* interstitial N at the Σ11 (113)[1-10] symmetric tilt grain boundary in L12 Al3Sc, area per solute atom of 1.11 nm²: r2SCAN (remark: not checked against measurements) E_seg,min (bulk interstitial reference in Al₃Sc, negative = bound) -0.69 eV
* interstitial C at the coincidence interface of Al₃Sc(111) with Ta-terminated WC-type TaN(0001), most stable interstitial configuration, interfacial area of 0.87 nm² per solute, 1:4 surface-cell matching, rotated 0°, strains of -1.6% and -1.6% applied to TaN: r2SCAN (remark: not checked against measurements; an idealized interface, with no sites tried inside the TaN) segregation energy relative to an interstitial site in bulk Al₃Sc (negative = favourable) -0.63 eV
* interstitial F at the coincidence interface of Al3Sc(111) with two sheets of graphene, one solute atom per 0.87 nm², matched at 3:16 surface cells, rotated by 30°, graphene strained by 1.8% and 1.8%: rev-vdW-DF2 (remark: not checked against measurements; an idealized interface, with no sites tried inside the graphene) E_seg,min (bulk interstitial reference in Al₃Sc, negative = bound) -2.18 eV
* interstitial O at the coincidence interface of Al3Sc(111) with Si-terminated 3C-SiC(111), most stable interstitial configuration, interfacial area of 1.16 nm² per solute, 4:13 surface-cell matching, rotated 13.9°, strains of 4.1% and 4.1% applied to SiC: r2SCAN (remark: not checked against measurements; an idealized interface, with no sites tried inside the SiC) segregation energy relative to an interstitial site in bulk Al₃Sc (negative = favourable) -1.54 eV
* boron incorporated interstitially at the coincidence phase boundary between (111)-oriented Al₃Sc and N-terminated, (111)-oriented TiN, interfacial solute density of one atom per 0.87 nm², 1:4 surface cells in coincidence at 0°, TiN side strained by -3.4% and -3.4%: PBEsol (remark: not checked against measurements; an idealized interface, with no sites tried inside the TiN) E_seg,min (bulk interstitial reference in Al₃Sc, negative = bound) 0.14 eV
* interstitial H at the coincidence interface of Al3Sc(111) with Ti(0001), most stable interstitial site, one solute atom per 0.87 nm², matched at 1:4 surface cells, rotated by 0°, Ti strained by -1.6% and -1.6%: r2SCAN (remark: not checked against measurements; an idealized interface, with no sites tried inside the Ti) segregation energy relative to an interstitial site in bulk Al₃Sc (negative = favourable) -1.48 eV